We ran PBEsol on zinc blende AlN with Mg on 4.17% of the cation sites and Ti on 4.17% of the cation sites (stress-free, one quasi-random Al44Mg2Ti2N48 cell) (remark: the same calculation in HSE06 missed its lab check) and found that its theoretical band gap (counting any defect levels) is 2.1 eV.

We ran r2SCAN+rVV10 on Ruddlesden-Popper Sr2TiO4 with 1 Sr replaced by Ca per 4 formula units (stress-free, space group Cm) (remark: not checked against measurements) and found that its theoretical band gap is 2.4 eV.

When monoclinic (P21/c) HfO2 with Nd on 18.8% of the cation sites and compensating vacancies on 4.69% of the O sites (stress-free, one quasi-random Hf26Nd6O61 cell) is calculated with HSE06 on r2SCAN+rVV10 geometries (remark: not checked against measurements; 4f levels left out), the theoretical band gap (counting any defect levels) is 5.6 eV.

We ran HSE06 on r2SCAN+rVV10 geometries on P21/c-phase ZrO2 doped with scandium (6.25% of cations), with oxygen vacancies on 1.56% of oxygen sites for charge compensation and on another 1.56% without compensation (fully relaxed, single Zr30Sc2O62 SQS) (remark: not checked against measurements) and found that its theoretical band gap (counting any defect levels) is 2.3 eV.

When Ruddlesden-Popper Ba2SnO4 (space group I4/mmm) is calculated with LDA (remark: this method missed its lab check), the theoretical band gap is 3.0 eV.

When antipolar orthorhombic (Pbca) HfO2 with Gd on 6.25% of the cation sites and Nb on 6.25% of the cation sites (stress-free, one quasi-random Hf28Gd2Nb2O64 cell) is calculated with LDA (remark: not checked against measurements; 4f levels left out), the theoretical band gap (counting any defect levels) is 3.2 eV.

We ran r2SCAN+rVV10 on polar Pca2₁ Hf0.5Zr0.5O2 containing Sc on 6.25% of cation sites together with compensating O-site vacancies on 1.56% of O sites (Hf15Zr15Sc2O63 SQS supercell, one configuration, matched to the polar phase's (001) plane at -3% biaxial strain, own lowest-energy orientation) (remark: not checked against measurements) and found that its theoretical band gap (counting any defect levels) is 3.9 eV.

We ran HSE06 on r2SCAN+rVV10 geometries on m-phase Hf0.5Zr0.5O2 (P21/c) with a tin content of 6.25% of all cations (Hf15Zr15Sn2O64 SQS supercell, one configuration, matched to the polar phase's (001) plane at -2% biaxial strain, own lowest-energy orientation) (remark: not checked against measurements) and found that its theoretical band gap (counting any defect levels) is 5.4 eV.

We ran HSE06 on r2SCAN+rVV10 geometries on polar Pca2₁ ZrO2 containing Sr on 6.25% of cation sites together with compensating O-site vacancies on 3.12% of O sites ((001) epitaxial film, +2% biaxial strain, alloy modeled by one Zr30Sr2O62 SQS) (remark: not checked against measurements) and found that its theoretical band gap (counting any defect levels) is 5.0 eV.

We ran HSE06 on monoclinic (P21/c) ZrO2 with Se on 6.25% of the anion sites (stress-free, Zr32O60Se4 cell) (remark: not checked against measurements) and found that its theoretical band gap (counting any defect levels) is 2.8 eV.

When oxygen-deficient La-doped rutile TiO2 (2 Ti-site La and 1 O vacancy in 8 f.u.) (lowest-energy configuration found, zero stress, space group P1) is calculated with HSE06 on r2SCAN+rVV10 geometries (remark: not checked against measurements; the rutile cell is probably only metastable; the rutile cell is partly reconstructed), the theoretical band gap is 4.3 eV.

When tetragonal (P42/nmc) Hf0.5Zr0.5O2 with N on 1.56% of the anion sites and F on 1.56% of the anion sites (fully relaxed, single Hf16Zr16O62NF SQS) is calculated with r2SCAN+rVV10 (remark: not checked against measurements), the theoretical band gap (counting any defect levels) is 4.3 eV.

When Zn-Sn co-doped wurtzite AlN with 4.17% Zn and 4.17% Sn on the cation sites (fully relaxed, single Al44Zn2Sn2N48 SQS) is calculated with r²SCAN (remark: the same calculation in HSE06 missed its lab check), the theoretical band gap (counting any defect levels) is 3.7 eV.

We ran HSE06 on r2SCAN+rVV10 geometries on a 180° domain wall on the (100) plane of Pca2_1 ZrO2 (tetragonal distortion pattern preserved, polar layers offset by half a unit cell, strain perpendicular to the polar axis of -1.5% along a and 0% along b) (remark: not checked against measurements) and found that its theoretical band gap (of a single domain, on the supercell's k-mesh) is 5.5 eV, its theoretical band gap (with the walls, on the supercell's k-mesh) is 5.5 eV, its valence band edge relative to a single domain's is 0.01 eV and its conduction band edge relative to a single domain's is 0.01 eV.

When the tetragonal polymorph of ZrO2 (P42/nmc) with 12.5% of its cation sites taken by La and 12.5% by Ta (fully relaxed, single Zr24La4Ta4O64 SQS) is calculated with HSE06 on r2SCAN+rVV10 geometries (remark: not checked against measurements), the theoretical band gap (counting any defect levels) is 5.3 eV.

When Ruddlesden-Popper Sr2ZrO4 ((001) film at 0% biaxial strain, space group P42/ncm) is calculated with r2SCAN+rVV10 (remark: not checked against measurements), the theoretical band gap is 3.9 eV.

When a 5-layer stack of WS2 in AbA CaC AbA BcB CbC stacking (sites lettered from the bottom, anions in capitals) is calculated with rev-vdW-DF2 (remark: not checked against measurements), the theoretical band gap is 1.1 eV.

We ran LDA on monoclinic (P21/c) ZrO2 with N on 1.56% of the anion sites and F on 1.56% of the anion sites (no external stress, supercell composition Zr32O62NF) (remark: not checked against measurements) and found that its theoretical band gap (counting any defect levels) is 3.4 eV.

When t-phase HfO2 (P42/nmc) with 12.5 cation % Al filled layer by layer into adjacent cation planes stacked along [010] of the polar phase and compensating vacancies at 3.12% of the O positions (no external stress, supercell composition Hf28Al4O62) is calculated with r²SCAN (remark: not checked against measurements), the theoretical band gap (counting any defect levels) is 4.7 eV.

We ran HSE06 on r2SCAN+rVV10 geometries on perovskite-phase SrTiO3 with Ca occupying 5 of the Sr sites in 8 formula units (one quasi-random cell, stress-free, space group Pm) (remark: not checked against measurements) and found that its theoretical band gap is 3.9 eV.

When antipolar orthorhombic Pbca HfO2 with a scandium cation fraction of 12.5% and a compensating oxygen-vacancy concentration of 3.12% of O sites (fully relaxed, single Hf28Sc4O62 SQS) is calculated with HSE06 on r2SCAN+rVV10 geometries (remark: not checked against measurements), the theoretical band gap (counting any defect levels) is 5.4 eV.

When oxygen-deficient m-HfO2, S.G. P21/c, 1.56% of the oxygen sublattice vacant without charge compensation (in its most stable orientation for a coherent match to the (111) plane of the polar polymorph under 0% biaxial strain, Hf32O63 supercell) is calculated with r2SCAN+rVV10 (remark: not checked against measurements; the monoclinic phase is strongly distorted), the theoretical band gap (counting any defect levels) is 2.1 eV.

We ran HSE06 on r2SCAN+rVV10 geometries on rock-salt AlN co-doped with 4.17 at.% Sr and 4.17 at.% Sn (cation basis) (fully relaxed, single Al44Sr2Sn2N48 SQS) (remark: this method missed its lab check) and found that its theoretical band gap (counting any defect levels) is 4.5 eV.

We ran r2SCAN+rVV10 on rock-salt GaN co-doped with 16.7 at.% Zn and 8.33 at.% Ta (cation basis) (fully relaxed, single Ga36Zn8Ta4N48 SQS) (remark: the same calculation in HSE06 missed its lab check) and found that its theoretical band gap (counting any defect levels) is 1.5 eV.